First-principles data

* CoNiAu2Sn8 (space group I4/mmm): MACE-MPA-0 (machine-learned potential) bulk modulus 76 GPa
* ordered Cd0.75Hg0.25S0.25Se0.25Te0.5 (space group Amm2): Stillinger-Weber (force field) bulk modulus 48 GPa
* GaHf4O2Zn (space group P-6m2): SevenNet-0 (machine-learned potential) bulk modulus 161 GPa
* CCa2N2O (space group R-3m): MACE-MPA-0 (machine-learned potential) bulk modulus 72 GPa
* HgZnSe2 (space group I-42d): PET-OMAD-S (machine-learned potential) bulk modulus 56 GPa
* Ba2PtSe (space group P4/mmm): PET-MAD-S 1.6 (machine-learned potential) bulk modulus 40 GPa
* SrZnSi3 (space group I4mm): PBEsol bulk modulus 73 GPa
* Fe2MnPt5 (space group I4/mmm): PBEsol (remark: not the ground state) bulk modulus 230 GPa
* ordered In0.8Al0.2Sb (space group Imm2): PET-OMAD-S (machine-learned potential) bulk modulus 41 GPa
* GaInScY (space group P4mm): MACE-MPA-0 (machine-learned potential) bulk modulus 60 GPa
* CdSnO3 (cadmium metastannate) (space group R3c): MACE-MPA-0 (machine-learned potential) bulk modulus 147 GPa [measured: CdSnO3 (phase not stated): bulk modulus = 185 GPa]
* BiMoN3 (space group Pmc2_1): PBEsol bulk modulus 93 GPa
* NiO3Pb (space group R-3): PBEsol bulk modulus 32 GPa
* CaGa3La2 (space group P4/mmm): HSE06 bulk modulus 49 GPa
* Ba2MgSi (space group Amm2): PBEsol bulk modulus 23 GPa
* ordered InAs0.4Sb0.6 (space group R-3m): MACE-MPA-0 (machine-learned potential) bulk modulus 50 GPa
* B2 AlY: PET-OMAD-S (machine-learned potential) bulk modulus 61 GPa
* Bi2Br2CaCdS4 (space group C2/m): MACE-MPA-0 (machine-learned potential) bulk modulus 32 GPa
* Au7Ge (space group Fm-3m): MACE-MPA-0 (machine-learned potential) bulk modulus 118 GPa
* BaBr6Ca2 (space group P-31m): PET-OMat-S (machine-learned potential) bulk modulus 19 GPa
* Al5Cu (space group Pmmm): HSE06 bulk modulus 90 GPa
* CoNi2Ru3 (space group Pmmm): PBEsol bulk modulus 288 GPa
* CaLa2Zn (space group P4mm): PET-MAD-S 1.6 (machine-learned potential) bulk modulus 25 GPa
* Ta2NiAl3 (space group P63/mmc): PBEsol bulk modulus 180 GPa
* CuLuOS (space group R-3m): PBEsol bulk modulus 131 GPa
* MnO4Zn3 (space group P-43m): PBEsol bulk modulus 140 GPa
* Ge2PtRhTi2 (space group P-6m2): r2SCAN bulk modulus 185 GPa
* Sc6AlGaSi4 (space group C2/m): PET-OMat-S (machine-learned potential) bulk modulus 91 GPa
* CoNi3 (space group R-3m): EAM (force field) bulk modulus 180 GPa
* Hf2GeN (space group P63/mmc): PBEsol bulk modulus 182 GPa
* AlBInP3 (space group Cm): r2SCAN bulk modulus 96 GPa
* K2TeCl4 (space group I4/mmm): PET-MAD-S 1.6 (machine-learned potential) bulk modulus 14 GPa